Calculated properties

InPSSi in P6₃mc, no. 186 | r2SCAN+rVV10 | volumetric mass density 3.67 g/cm3 | energy relative to the most stable decomposition products 119 meV per atom | cohesion energy 3.86 eV atom⁻¹
Ca7ZrIrZn in Cmcm, wavelength: 633, thickness: 10 | r²SCAN | b* (yellowness/blueness) 20 | C* value in CIELAB colour space 21 | total solar absorptance of a smooth, flat surface 38 % | visible light transmittance of a film 10 nm thick 57 % | spectral width of the hyperbolic region 0.00 eV | reflectivity difference ΔR between polarisations at λ = 633 nm 5 points